Calculated properties

We ran r²SCAN on Ag5Pd3Al [Imm2] (+2.4% biaxial strain in the (010) plane, other dimensions held) and found that its mean nearest-neighbour distance is 2.764 angstrom, its d_min(Al–first shell) is 2.679 angstrom and its d_max from Al to its first coordination shell is 2.972 angstrom.

We ran GGA-PBEsol on AsB2N [Cm, no. 8] and found that its average volume per atom is 10.1 Å^3/atom.